| crystal | system | theory | remark | harmonic wavenumber (intensity-weighted mean) [cm-1] |
|---|---|---|---|---|
| Q³ α-cristobalite SiO2(101) surface (4.9 SiOH nm⁻²) | band of the bend of OH bonded to Si (mixed with the Si-O stretch of OH bonded to Si; motion of the slab's own bonds; 2 modes per cell) at the reacting site after the step O-Mo(NMe2)3* → O-MoH(NMe2)2* + MeN=CH2 (earlier: Mo(NMe2)4 binds at O-H and loses NMe2 as HNMe2), simulation cell of 1.6 nm² | rev-vdW-DF2 | such values missed their lab check in r2SCAN+rVV10; the product may have lower forms | 984 |